Relaxed structures from a DFT study of these cases:
- a 2-atom Al cluster on bare rutile TiO2(110)
- a single Al adatom on bare rutile TiO2(110)
- a 3-atom Al cluster on bare rutile TiO2(110)
- a 4-atom Al cluster on bare rutile TiO2(110)
- a 5-atom Al cluster on bare rutile TiO2(110)
- a 6-atom Al cluster on bare rutile TiO2(110)

They can include metastable forms and reference structures, such as a clean host or a free molecule. Learned potentials proposed many of the starting structures, and made any amorphous part.

A slab (Al3H12O78Ti36, net moment 0.8 μB), relaxed in r2SCAN+rVV10 with the first 54 atoms held:
129
Lattice="10.9719 0 0 3.3121 10.4601 0 0 0 28.6" pbc="T T F"
H 0.693 0.504 2
H 3.074 2.247 2
H 5.455 3.991 2
H 7.836 5.734 2
H 10.216 7.477 2
H 12.597 9.221 2
H 6.2 1.511 2.433
O 2.484 1.582 2.391
O 4.865 3.325 2.391
H 8.581 3.255 2.433
H 10.962 4.998 2.433
O 7.245 5.068 2.391
H 2.371 6.741 2.433
O 9.626 6.812 2.391
H 4.751 8.485 2.433
O 12.007 8.555 2.391
H 7.132 10.228 2.433
O 3.415 10.298 2.391
O 6.676 0.872 3.001
O 9.057 2.615 3.001
O 11.438 4.358 3.001
O 2.846 6.102 3.001
O 5.227 7.845 3.001
O 7.608 9.588 3.001
Ti 0 0 4.27
Ti 5.486 0 4.27
O 9.032 0.152 4.27
O 4.321 1.591 4.27
Ti 2.381 1.743 4.27
Ti 7.867 1.743 4.27
O 11.413 1.895 4.27
O 6.701 3.335 4.27
Ti 4.761 3.487 4.27
Ti 10.247 3.487 4.27
O 2.821 3.639 4.27
O 9.082 5.078 4.27
Ti 1.656 5.23 4.27
Ti 7.142 5.23 4.27
O 5.202 5.382 4.27
O 11.463 6.822 4.27
Ti 4.037 6.973 4.27
Ti 9.523 6.973 4.27
O 7.583 7.125 4.27
O 2.871 8.565 4.27
Ti 6.417 8.717 4.27
Ti 11.903 8.717 4.27
O 9.964 8.869 4.27
O 5.252 10.308 4.27
O 6.676 0.872 5.538
O 9.057 2.615 5.538
O 11.438 4.358 5.538
O 2.846 6.102 5.538
O 5.227 7.845 5.538
O 7.608 9.588 5.538
O 10.949 0.045 6.279
O 2.368 1.79 6.321
O 4.731 3.523 6.334
O 7.132 5.259 6.332
O 9.505 7.014 6.323
O 11.883 8.755 6.308
Ti 1.241 0.788 7.449
Ti 13.17 9.519 7.449
Ti 3.567 2.627 7.49
O 7.056 2.817 7.531
Ti 8.929 2.788 7.45
Ti 5.922 4.412 7.48
O 9.493 4.587 7.539
Ti 2.801 6.071 7.492
Ti 8.322 6.161 7.492
O 11.846 6.274 7.538
Ti 5.259 7.85 7.516
Ti 10.716 7.862 7.476
O 3.276 7.994 7.513
O 5.678 9.758 7.485
O 4.726 1.073 7.564
O 2.388 4.192 7.603
O 4.781 5.964 7.605
O 7.168 7.7 7.584
O 9.574 9.449 7.604
Ti 7.651 9.629 7.566
Ti 6.654 0.883 7.684
Ti 11.436 4.387 7.726
O 8.714 0.781 7.822
O 10.933 2.405 7.83
O 11.928 8.72 8.842
O 3.409 10.352 8.782
O 2.373 1.704 8.887
O 4.737 3.531 8.904
O 7.129 5.261 8.892
O 9.517 7.006 8.885
Ti 10.02 1.317 9.331
O 2.72 6.143 9.529
O 5.218 7.956 9.53
O 6.611 1.051 9.631
O 8.909 2.851 9.634
O 7.561 9.669 9.586
O 11.338 4.49 9.658
Ti 3.92 7.076 10.52
Ti 11.87 8.799 10.619
Ti 2.31 1.752 10.657
Ti 4.624 3.567 10.68
Ti 7.051 5.388 10.671
Ti 9.539 7.121 10.68
O 9.018 0.375 10.849
O 11.243 1.97 10.875
Ti 6.532 8.846 10.894
O 4.218 1.711 11.025
Ti 7.603 1.964 11.039
O 2.736 3.664 10.987
O 5.137 5.532 10.968
O 7.509 7.194 11.01
O 2.785 8.602 11.012
O 9.981 8.994 10.984
Ti 5.463 0.092 11.08
Ti 10.175 3.825 11.072
Ti 12.609 5.341 11.121
O 11.45 6.964 11.074
O 6.559 3.545 11.152
O 8.943 5.234 11.15
O 5.269 10.407 11.199
Al 3.956 9.508 12.05
Al 10.152 1.103 12.141
O 2.967 6.182 12.117
O 7.618 9.623 12.123
O 6.625 0.991 12.183
O 9.125 2.556 12.219
O 11.406 4.48 12.211
O 4.944 7.999 12.201
Al 4.498 6.401 13.2

A slab (Al3H12O78Ti36, net moment 1.5 μB), relaxed in r2SCAN+rVV10 with the first 54 atoms held:
129
Lattice="10.9719 0 0 3.3121 10.4601 0 0 0 28.6" pbc="T T F"
H 0.693 0.504 2
H 3.074 2.247 2
H 5.455 3.991 2
H 7.836 5.734 2
H 10.216 7.477 2
H 12.597 9.221 2
H 6.2 1.511 2.433
O 2.484 1.582 2.391
O 4.865 3.325 2.391
H 8.581 3.255 2.433
H 10.962 4.998 2.433
O 7.245 5.068 2.391
H 2.371 6.741 2.433
O 9.626 6.812 2.391
H 4.751 8.485 2.433
O 12.007 8.555 2.391
H 7.132 10.228 2.433
O 3.415 10.298 2.391
O 6.676 0.872 3.001
O 9.057 2.615 3.001
O 11.438 4.358 3.001
O 2.846 6.102 3.001
O 5.227 7.845 3.001
O 7.608 9.588 3.001
Ti 0 0 4.27
Ti 5.486 0 4.27
O 9.032 0.152 4.27
O 4.321 1.591 4.27
Ti 2.381 1.743 4.27
Ti 7.867 1.743 4.27
O 11.413 1.895 4.27
O 6.701 3.335 4.27
Ti 4.761 3.487 4.27
Ti 10.247 3.487 4.27
O 2.821 3.639 4.27
O 9.082 5.078 4.27
Ti 1.656 5.23 4.27
Ti 7.142 5.23 4.27
O 5.202 5.382 4.27
O 11.463 6.822 4.27
Ti 4.037 6.973 4.27
Ti 9.523 6.973 4.27
O 7.583 7.125 4.27
O 2.871 8.565 4.27
Ti 6.417 8.717 4.27
Ti 11.903 8.717 4.27
O 9.964 8.869 4.27
O 5.252 10.308 4.27
O 6.676 0.872 5.538
O 9.057 2.615 5.538
O 11.438 4.358 5.538
O 2.846 6.102 5.538
O 5.227 7.845 5.538
O 7.608 9.588 5.538
O 2.411 1.717 6.311
O 4.789 3.463 6.313
O 7.17 5.2 6.306
O 9.551 6.935 6.308
O 11.935 8.693 6.306
O 3.344 10.436 6.315
Ti 6.681 0.834 7.546
Ti 1.219 0.869 7.474
O 11.023 2.438 7.534
Ti 3.59 2.62 7.476
Ti 9.093 2.614 7.505
Ti 5.983 4.334 7.492
O 4.814 5.924 7.517
Ti 8.335 6.09 7.481
O 7.202 7.678 7.546
Ti 5.231 7.813 7.499
Ti 10.742 7.808 7.463
O 9.574 9.404 7.512
Ti 7.644 9.585 7.546
Ti 13.109 9.568 7.473
O 8.637 0.686 7.563
O 4.748 1.022 7.569
O 7.125 2.75 7.603
O 2.43 4.186 7.565
O 9.505 4.501 7.599
O 11.898 6.244 7.618
O 3.304 7.991 7.58
O 5.687 9.737 7.627
Ti 11.458 4.343 7.712
Ti 2.876 6.075 7.672
O 7.122 5.235 8.846
O 9.531 6.991 8.846
O 11.918 8.698 8.848
O 0.004 0.003 8.853
O 2.385 1.772 8.85
O 4.756 3.51 8.871
O 9.16 2.562 9.517
O 5.25 7.737 9.505
O 6.654 0.721 9.577
O 11.479 4.29 9.623
O 2.959 6.051 9.62
O 7.726 9.607 9.601
Ti 7.999 1.559 10.498
Ti 6.306 8.84 10.499
Ti 9.65 7.005 10.638
Ti 3.325 10.447 10.633
Ti 2.42 1.796 10.655
Ti 4.722 3.392 10.674
Ti 7.31 5.192 10.662
Ti 11.915 8.634 10.652
O 6.741 3.253 10.846
O 9.136 5.089 10.938
O 5.252 10.327 10.865
O 9.089 0.089 10.962
O 11.514 6.792 11.041
Ti 3.998 6.951 11.04
O 2.924 8.587 11.009
O 4.3 1.534 11.063
O 11.417 1.806 11.083
Ti 10.303 3.442 11.083
O 2.853 3.605 11.131
Ti 1.683 5.18 11.073
O 7.64 7.085 11.056
O 10.047 8.864 11.142
Ti 8.816 10.398 11.188
O 5.364 5.269 11.421
O 5.367 7.925 12.028
O 8.868 2.61 12.089
O 6.691 1.076 12.166
O 11.431 4.317 12.163
O 2.892 6.107 12.158
O 7.603 9.317 12.209
Al 7.155 2.796 12.614
Al 6.984 7.639 12.713
Al 6.074 5.143 13.205

A slab (Al3H12O78Ti36, net moment 1.1 μB), relaxed in r2SCAN+rVV10 with the first 54 atoms held:
129
Lattice="10.9719 0 0 3.3121 10.4601 0 0 0 28.6" pbc="T T F"
H 0.693 0.504 2
H 3.074 2.247 2
H 5.455 3.991 2
H 7.836 5.734 2
H 10.216 7.477 2
H 12.597 9.221 2
H 6.2 1.511 2.433
O 2.484 1.582 2.391
O 4.865 3.325 2.391
H 8.581 3.255 2.433
H 10.962 4.998 2.433
O 7.245 5.068 2.391
H 2.371 6.741 2.433
O 9.626 6.812 2.391
H 4.751 8.485 2.433
O 12.007 8.555 2.391
H 7.132 10.228 2.433
O 3.415 10.298 2.391
O 6.676 0.872 3.001
O 9.057 2.615 3.001
O 11.438 4.358 3.001
O 2.846 6.102 3.001
O 5.227 7.845 3.001
O 7.608 9.588 3.001
Ti 0 0 4.27
Ti 5.486 0 4.27
O 9.032 0.152 4.27
O 4.321 1.591 4.27
Ti 2.381 1.743 4.27
Ti 7.867 1.743 4.27
O 11.413 1.895 4.27
O 6.701 3.335 4.27
Ti 4.761 3.487 4.27
Ti 10.247 3.487 4.27
O 2.821 3.639 4.27
O 9.082 5.078 4.27
Ti 1.656 5.23 4.27
Ti 7.142 5.23 4.27
O 5.202 5.382 4.27
O 11.463 6.822 4.27
Ti 4.037 6.973 4.27
Ti 9.523 6.973 4.27
O 7.583 7.125 4.27
O 2.871 8.565 4.27
Ti 6.417 8.717 4.27
Ti 11.903 8.717 4.27
O 9.964 8.869 4.27
O 5.252 10.308 4.27
O 6.676 0.872 5.538
O 9.057 2.615 5.538
O 11.438 4.358 5.538
O 2.846 6.102 5.538
O 5.227 7.845 5.538
O 7.608 9.588 5.538
O 2.403 1.736 6.314
O 4.767 3.467 6.313
O 7.173 5.228 6.312
O 9.537 6.959 6.314
O 11.928 8.711 6.313
O 3.326 10.445 6.312
Ti 5.971 4.348 7.441
Ti 1.205 0.855 7.472
Ti 6.669 0.855 7.519
Ti 3.567 2.598 7.488
Ti 9.086 2.615 7.52
Ti 2.841 6.083 7.519
Ti 8.371 6.105 7.485
Ti 5.26 7.837 7.52
Ti 10.734 7.845 7.476
Ti 13.111 9.579 7.496
O 8.636 0.703 7.584
O 4.739 1.025 7.589
O 11.02 2.45 7.559
O 7.123 2.769 7.568
O 2.425 4.185 7.577
O 9.505 4.515 7.589
O 4.808 5.932 7.556
O 11.882 6.25 7.568
O 7.191 7.674 7.578
O 3.294 7.997 7.597
O 9.562 9.418 7.557
O 5.68 9.743 7.57
Ti 11.45 4.348 7.747
Ti 7.619 9.581 7.746
O 0.031 0.009 8.845
O 11.898 8.698 8.845
O 2.384 1.731 8.869
O 4.784 3.489 8.854
O 7.144 5.217 8.854
O 9.546 6.976 8.868
O 6.659 0.813 9.55
O 2.809 6.07 9.55
O 9.126 2.621 9.552
O 5.278 7.877 9.551
O 11.455 4.346 9.651
O 7.624 9.577 9.651
Ti 8.016 1.546 10.542
Ti 3.914 7.148 10.54
Ti 4.721 3.437 10.623
Ti 7.212 5.261 10.622
Ti 0.08 0.039 10.652
Ti 2.339 1.693 10.679
Ti 9.594 7.005 10.68
Ti 11.852 8.659 10.653
O 2.854 8.599 10.945
O 9.08 0.098 10.952
O 4.334 1.629 11.018
O 2.881 3.612 11.024
O 9.054 5.085 11.018
O 7.601 7.068 11.024
Ti 5.48 0.004 11.101
O 11.4 1.875 11.099
O 6.691 3.36 11.068
Ti 10.252 3.498 11.102
Ti 1.678 5.196 11.101
O 5.244 5.337 11.071
O 11.505 6.822 11.095
Ti 6.45 8.69 11.102
O 9.996 8.881 11.101
O 5.249 10.275 11.093
O 6.737 1.048 12.132
O 8.881 2.619 12.134
O 3.052 6.081 12.131
O 5.196 7.651 12.134
O 11.451 4.349 12.182
O 7.621 9.579 12.182
Al 7.185 2.683 12.74
Al 4.746 6.015 12.741
Al 5.966 4.349 14.416

A slab (Al3H12O78Ti36, net moment 3.5 μB), relaxed in r2SCAN+rVV10 with the first 54 atoms held:
129
Lattice="10.9719 0 0 3.3121 10.4601 0 0 0 28.6" pbc="T T F"
H 0.693 0.504 2
H 3.074 2.247 2
H 5.455 3.991 2
H 7.836 5.734 2
H 10.216 7.477 2
H 12.597 9.221 2
H 6.2 1.511 2.433
O 2.484 1.582 2.391
O 4.865 3.325 2.391
H 8.581 3.255 2.433
H 10.962 4.998 2.433
O 7.245 5.068 2.391
H 2.371 6.741 2.433
O 9.626 6.812 2.391
H 4.751 8.485 2.433
O 12.007 8.555 2.391
H 7.132 10.228 2.433
O 3.415 10.298 2.391
O 6.676 0.872 3.001
O 9.057 2.615 3.001
O 11.438 4.358 3.001
O 2.846 6.102 3.001
O 5.227 7.845 3.001
O 7.608 9.588 3.001
Ti 0 0 4.27
Ti 5.486 0 4.27
O 9.032 0.152 4.27
O 4.321 1.591 4.27
Ti 2.381 1.743 4.27
Ti 7.867 1.743 4.27
O 11.413 1.895 4.27
O 6.701 3.335 4.27
Ti 4.761 3.487 4.27
Ti 10.247 3.487 4.27
O 2.821 3.639 4.27
O 9.082 5.078 4.27
Ti 1.656 5.23 4.27
Ti 7.142 5.23 4.27
O 5.202 5.382 4.27
O 11.463 6.822 4.27
Ti 4.037 6.973 4.27
Ti 9.523 6.973 4.27
O 7.583 7.125 4.27
O 2.871 8.565 4.27
Ti 6.417 8.717 4.27
Ti 11.903 8.717 4.27
O 9.964 8.869 4.27
O 5.252 10.308 4.27
O 6.676 0.872 5.538
O 9.057 2.615 5.538
O 11.438 4.358 5.538
O 2.846 6.102 5.538
O 5.227 7.845 5.538
O 7.608 9.588 5.538
O 2.405 1.736 6.311
O 4.772 3.47 6.309
O 7.167 5.224 6.307
O 9.536 6.958 6.308
O 11.931 8.712 6.309
O 3.326 10.445 6.311
Ti 1.208 0.864 7.476
Ti 3.588 2.607 7.491
Ti 9.053 2.592 7.526
Ti 5.965 4.348 7.463
Ti 11.468 4.361 7.525
Ti 8.349 6.094 7.495
Ti 5.222 7.825 7.526
Ti 10.734 7.84 7.462
Ti 7.637 9.593 7.525
Ti 13.113 9.582 7.492
O 8.636 0.701 7.576
O 4.744 1.025 7.588
O 11.016 2.447 7.557
O 7.119 2.762 7.565
O 2.428 4.189 7.576
O 9.504 4.512 7.59
O 4.8 5.929 7.553
O 11.892 6.258 7.566
O 7.188 7.674 7.576
O 3.293 7.997 7.589
O 9.573 9.424 7.553
O 5.676 9.739 7.57
Ti 6.689 0.863 7.759
Ti 2.86 6.093 7.76
O 7.136 5.211 8.841
O 9.555 6.982 8.841
O 0.022 0.001 8.857
O 2.386 1.732 8.856
O 4.786 3.489 8.863
O 11.906 8.704 8.864
O 9.011 2.59 9.538
O 11.485 4.402 9.538
O 5.215 7.775 9.538
O 7.688 9.586 9.538
O 6.693 0.859 9.643
O 2.863 6.089 9.643
Ti 10.135 3.649 10.535
Ti 6.56 8.531 10.537
Ti 7.098 5.177 10.647
Ti 9.595 7.005 10.646
Ti 2.455 1.776 10.656
Ti 4.815 3.505 10.671
Ti 11.885 8.682 10.67
Ti 14.241 10.408 10.659
O 9.064 5.116 10.942
O 7.635 7.068 10.949
O 9.066 0.113 11.02
O 4.317 1.608 11.012
O 11.444 1.866 11.013
O 2.858 3.601 11.019
O 2.866 8.58 11.013
O 5.255 10.318 11.01
Ti 5.492 0.002 11.105
Ti 7.89 1.72 11.105
O 6.735 3.339 11.078
Ti 1.681 5.206 11.105
O 5.237 5.384 11.084
O 11.456 6.799 11.071
Ti 4.042 6.974 11.106
O 9.962 8.841 11.077
O 9.268 2.595 12.109
O 11.403 4.16 12.11
O 5.291 8.025 12.11
O 7.428 9.589 12.11
O 6.691 0.861 12.177
O 2.859 6.093 12.177
Al 10.98 2.497 12.723
Al 5.715 9.688 12.722
Al 1.207 0.864 14.311

A slab (Al3H12O78Ti36, net moment 2.5 μB), relaxed in r2SCAN+rVV10 with the first 54 atoms held:
129
Lattice="10.9719 0 0 3.3121 10.4601 0 0 0 28.6" pbc="T T F"
H 0.693 0.504 2
H 3.074 2.247 2
H 5.455 3.991 2
H 7.836 5.734 2
H 10.216 7.477 2
H 12.597 9.221 2
H 6.2 1.511 2.433
O 2.484 1.582 2.391
O 4.865 3.325 2.391
H 8.581 3.255 2.433
H 10.962 4.998 2.433
O 7.245 5.068 2.391
H 2.371 6.741 2.433
O 9.626 6.812 2.391
H 4.751 8.485 2.433
O 12.007 8.555 2.391
H 7.132 10.228 2.433
O 3.415 10.298 2.391
O 6.676 0.872 3.001
O 9.057 2.615 3.001
O 11.438 4.358 3.001
O 2.846 6.102 3.001
O 5.227 7.845 3.001
O 7.608 9.588 3.001
Ti 0 0 4.27
Ti 5.486 0 4.27
O 9.032 0.152 4.27
O 4.321 1.591 4.27
Ti 2.381 1.743 4.27
Ti 7.867 1.743 4.27
O 11.413 1.895 4.27
O 6.701 3.335 4.27
Ti 4.761 3.487 4.27
Ti 10.247 3.487 4.27
O 2.821 3.639 4.27
O 9.082 5.078 4.27
Ti 1.656 5.23 4.27
Ti 7.142 5.23 4.27
O 5.202 5.382 4.27
O 11.463 6.822 4.27
Ti 4.037 6.973 4.27
Ti 9.523 6.973 4.27
O 7.583 7.125 4.27
O 2.871 8.565 4.27
Ti 6.417 8.717 4.27
Ti 11.903 8.717 4.27
O 9.964 8.869 4.27
O 5.252 10.308 4.27
O 6.676 0.872 5.538
O 9.057 2.615 5.538
O 11.438 4.358 5.538
O 2.846 6.102 5.538
O 5.227 7.845 5.538
O 7.608 9.588 5.538
O 10.962 0.035 6.275
O 2.373 1.79 6.314
O 4.729 3.523 6.327
O 7.137 5.251 6.33
O 9.514 7.005 6.317
O 11.893 8.735 6.303
Ti 1.251 0.796 7.46
Ti 3.563 2.624 7.501
Ti 8.914 2.795 7.453
Ti 5.908 4.405 7.484
O 9.51 4.578 7.535
Ti 2.819 6.073 7.473
Ti 8.315 6.164 7.488
Ti 5.271 7.86 7.508
Ti 10.717 7.859 7.475
Ti 13.168 9.53 7.452
O 5.676 9.751 7.513
O 4.723 1.08 7.554
O 7.057 2.813 7.55
O 2.377 4.2 7.586
O 4.774 5.964 7.598
O 11.858 6.258 7.557
O 7.174 7.695 7.581
O 3.278 7.983 7.561
O 9.585 9.434 7.6
Ti 7.661 9.636 7.557
Ti 6.643 0.874 7.693
Ti 11.434 4.383 7.728
O 8.73 0.783 7.829
O 10.935 2.411 7.842
O 11.923 8.716 8.841
O 3.411 10.35 8.784
O 2.385 1.72 8.877
O 4.724 3.548 8.902
O 7.115 5.272 8.896
O 9.52 7.003 8.884
Ti 10.024 1.313 9.335
O 2.739 6.082 9.538
O 6.606 1.045 9.647
O 8.912 2.856 9.64
O 5.246 7.921 9.557
O 7.592 9.671 9.598
O 11.353 4.477 9.673
Ti 3.867 7.131 10.45
Ti 11.852 8.795 10.622
Ti 2.339 1.774 10.672
Ti 4.6 3.508 10.698
Ti 7.106 5.375 10.672
Ti 9.554 7.131 10.683
O 9.02 0.371 10.84
O 11.225 1.955 10.877
Ti 6.563 8.872 10.883
Ti 7.598 1.972 11.036
O 7.52 7.186 11.033
O 2.814 8.612 10.987
O 9.992 8.994 11.028
Ti 5.476 0.1 11.112
O 4.229 1.668 11.101
O 6.577 3.562 11.149
O 2.702 3.651 11.083
Ti 10.176 3.789 11.071
O 8.955 5.229 11.142
Ti 12.589 5.305 11.132
O 11.461 6.953 11.089
O 5.168 5.582 11.2
O 5.275 10.359 11.189
Al 10.145 1.086 12.139
O 2.944 6.187 12.141
Al 3.972 9.508 12.068
O 7.634 9.605 12.144
O 6.645 1.001 12.206
O 9.126 2.546 12.231
O 11.385 4.478 12.225
O 4.934 7.992 12.276
Al 4.597 6.298 12.82

A slab (Al3H12O78Ti36, net moment 7 μB), relaxed in r2SCAN+rVV10 with the first 54 atoms held:
129
Lattice="10.9719 0 0 3.3121 10.4601 0 0 0 28.6" pbc="T T F"
H 0.693 0.504 2
H 3.074 2.247 2
H 5.455 3.991 2
H 7.836 5.734 2
H 10.216 7.477 2
H 12.597 9.221 2
H 6.2 1.511 2.433
O 2.484 1.582 2.391
O 4.865 3.325 2.391
H 8.581 3.255 2.433
H 10.962 4.998 2.433
O 7.245 5.068 2.391
H 2.371 6.741 2.433
O 9.626 6.812 2.391
H 4.751 8.485 2.433
O 12.007 8.555 2.391
H 7.132 10.228 2.433
O 3.415 10.298 2.391
O 6.676 0.872 3.001
O 9.057 2.615 3.001
O 11.438 4.358 3.001
O 2.846 6.102 3.001
O 5.227 7.845 3.001
O 7.608 9.588 3.001
Ti 0 0 4.27
Ti 5.486 0 4.27
O 9.032 0.152 4.27
O 4.321 1.591 4.27
Ti 2.381 1.743 4.27
Ti 7.867 1.743 4.27
O 11.413 1.895 4.27
O 6.701 3.335 4.27
Ti 4.761 3.487 4.27
Ti 10.247 3.487 4.27
O 2.821 3.639 4.27
O 9.082 5.078 4.27
Ti 1.656 5.23 4.27
Ti 7.142 5.23 4.27
O 5.202 5.382 4.27
O 11.463 6.822 4.27
Ti 4.037 6.973 4.27
Ti 9.523 6.973 4.27
O 7.583 7.125 4.27
O 2.871 8.565 4.27
Ti 6.417 8.717 4.27
Ti 11.903 8.717 4.27
O 9.964 8.869 4.27
O 5.252 10.308 4.27
O 6.676 0.872 5.538
O 9.057 2.615 5.538
O 11.438 4.358 5.538
O 2.846 6.102 5.538
O 5.227 7.845 5.538
O 7.608 9.588 5.538
O 2.467 1.698 6.304
O 4.786 3.407 6.31
O 7.233 5.204 6.302
O 9.559 6.936 6.317
O 11.982 8.689 6.298
O 3.331 10.362 6.265
Ti 1.226 0.71 7.307
Ti 6.083 4.272 7.344
Ti 11.339 4.42 7.418
Ti 2.786 6.204 7.403
O 11.075 2.435 7.544
Ti 3.686 2.464 7.456
Ti 9.039 2.61 7.509
Ti 8.41 6.162 7.527
Ti 5.277 7.893 7.477
Ti 10.785 7.929 7.455
O 9.585 9.399 7.521
O 8.671 0.676 7.606
O 2.427 4.206 7.564
O 4.78 5.899 7.556
O 11.884 6.249 7.607
O 7.17 7.609 7.609
Ti 6.762 0.804 7.726
O 4.759 1.011 7.718
O 7.1 2.74 7.691
O 9.454 4.519 7.714
O 3.296 7.997 7.725
Ti 7.651 9.495 7.713
Ti 13.111 9.589 7.688
O 5.686 9.764 7.722
O 0.122 0.299 8.915
O 6.856 5.239 8.923
O 9.551 6.958 8.888
O 11.848 8.616 8.919
O 2.29 2.016 9.002
O 4.567 3.675 8.996
Al 11.251 2.232 9.329
Al 4.931 5.684 9.338
Al 2.589 3.96 9.354
O 6.825 0.732 9.614
O 11.715 4.036 9.603
O 3.064 5.739 9.63
O 7.703 9.411 9.62
O 9.456 2.493 9.676
O 5.22 7.455 9.729
Ti 7.351 5.141 10.736
Ti 9.616 6.855 10.679
Ti 12.019 8.602 10.715
Ti 3.341 10.233 10.738
Ti 2.567 1.438 10.941
O 4.439 1.466 10.933
Ti 4.999 3.245 10.929
O 6.919 3.263 10.972
O 5.261 10.084 10.974
Ti 8.964 10.259 11.046
Ti 7.953 1.57 11.083
O 11.511 1.752 11.072
O 2.899 3.547 11.102
O 9.249 4.99 11.081
O 5.317 5.254 11.082
O 11.579 6.69 11.059
Ti 6.593 8.596 11.08
O 10.104 8.705 11.108
O 7.738 6.991 11.155
O 2.923 8.396 11.183
O 12.446 10.451 11.162
Ti 10.23 3.395 11.438
Ti 1.72 5.199 11.535
Ti 4.177 6.996 11.482
O 6.736 0.796 12.147
O 7.681 9.535 12.15
O 9.072 2.476 12.342
O 5.411 7.803 12.38
O 11.51 4.243 12.471
O 2.968 6.004 12.502

A slab (Al3H12O78Ti36, net moment 3 μB), relaxed in r2SCAN+rVV10 with the first 54 atoms held:
129
Lattice="10.9719 0 0 3.3121 10.4601 0 0 0 28.6" pbc="T T F"
H 0.693 0.504 2
H 3.074 2.247 2
H 5.455 3.991 2
H 7.836 5.734 2
H 10.216 7.477 2
H 12.597 9.221 2
H 6.2 1.511 2.433
O 2.484 1.582 2.391
O 4.865 3.325 2.391
H 8.581 3.255 2.433
H 10.962 4.998 2.433
O 7.245 5.068 2.391
H 2.371 6.741 2.433
O 9.626 6.812 2.391
H 4.751 8.485 2.433
O 12.007 8.555 2.391
H 7.132 10.228 2.433
O 3.415 10.298 2.391
O 6.676 0.872 3.001
O 9.057 2.615 3.001
O 11.438 4.358 3.001
O 2.846 6.102 3.001
O 5.227 7.845 3.001
O 7.608 9.588 3.001
Ti 0 0 4.27
Ti 5.486 0 4.27
O 9.032 0.152 4.27
O 4.321 1.591 4.27
Ti 2.381 1.743 4.27
Ti 7.867 1.743 4.27
O 11.413 1.895 4.27
O 6.701 3.335 4.27
Ti 4.761 3.487 4.27
Ti 10.247 3.487 4.27
O 2.821 3.639 4.27
O 9.082 5.078 4.27
Ti 1.656 5.23 4.27
Ti 7.142 5.23 4.27
O 5.202 5.382 4.27
O 11.463 6.822 4.27
Ti 4.037 6.973 4.27
Ti 9.523 6.973 4.27
O 7.583 7.125 4.27
O 2.871 8.565 4.27
Ti 6.417 8.717 4.27
Ti 11.903 8.717 4.27
O 9.964 8.869 4.27
O 5.252 10.308 4.27
O 6.676 0.872 5.538
O 9.057 2.615 5.538
O 11.438 4.358 5.538
O 2.846 6.102 5.538
O 5.227 7.845 5.538
O 7.608 9.588 5.538
O 2.448 1.657 6.261
O 4.832 3.411 6.308
O 7.232 5.161 6.259
O 9.639 6.874 6.309
O 11.985 8.628 6.324
O 3.394 10.338 6.309
Ti 3.678 2.37 7.344
Ti 6.178 4.199 7.336
Ti 2.936 5.998 7.274
O 8.669 0.662 7.529
O 11.081 2.439 7.541
Ti 11.388 4.371 7.54
O 7.182 7.62 7.542
Ti 10.688 7.846 7.455
Ti 5.244 7.903 7.55
O 9.602 9.381 7.529
Ti 13.123 9.629 7.454
Ti 1.22 0.865 7.635
O 2.499 4.135 7.554
O 4.841 5.845 7.552
Ti 8.35 6.089 7.635
Ti 6.766 0.766 7.735
O 4.812 0.972 7.706
Ti 9.186 2.577 7.718
O 7.159 2.692 7.704
O 9.461 4.486 7.728
Ti 7.619 9.467 7.716
O 5.719 9.778 7.728
O 12.062 6.321 7.9
O 3.181 7.851 7.9
O 2.514 1.992 8.935
O 6.882 5.19 8.932
O 9.612 7.026 8.882
O 14.228 10.404 8.881
O 11.925 8.706 8.966
O 4.58 3.744 9.078
Al 2.648 3.89 9.34
Al 5.028 5.626 9.339
Al 12.968 7.279 9.361
O 6.83 0.677 9.614
O 9.227 2.46 9.623
O 11.831 4.186 9.65
O 3.084 5.793 9.634
O 5.286 7.424 9.643
O 7.721 9.395 9.622
Ti 9.627 6.798 10.648
Ti 3.468 10.325 10.648
Ti 7.41 5.108 10.75
O 11.72 6.752 10.741
O 2.879 8.312 10.739
Ti 2.434 1.466 10.751
Ti 4.968 3.224 11.014
O 9.301 4.937 10.963
Ti 11.772 8.919 10.972
O 5.339 10.07 10.963
O 4.364 1.421 11.059
Ti 7.996 1.643 11.082
O 6.88 3.256 11.058
Ti 10.366 3.268 11.087
O 2.881 3.51 11.108
O 5.325 5.292 11.106
Ti 6.618 8.559 11.09
Ti 8.887 10.324 11.08
O 9.302 0.093 11.23
O 0.597 1.703 11.172
O 7.739 6.934 11.17
O 9.957 8.61 11.228
Ti 1.654 5.133 11.459
Ti 4.15 6.965 11.453
O 6.821 0.696 12.13
O 9.174 2.529 12.179
O 7.677 9.473 12.179
O 5.332 7.849 12.349
O 11.422 4.276 12.353
O 2.899 6.055 12.429
